Formula  Symmetry  System  Theory  Ionization potential [eV]
TlBi$_{2}$F$_{7}$  Cmmm  (0 1 0) face  r2SCAN+rVV10  6.21